DFT-HSE06 run on Na3MoO3F3 [R3], neutral He interstitial, 30-atom cell finished: largest shift of a host atom = 0.085 Å
DFT-r2SCAN run on Nb4SiC2 [Cmcm], neutral Nb vacancy (16-fold site), 42-atom cell finished: largest shift of a host atom = 0.265 Å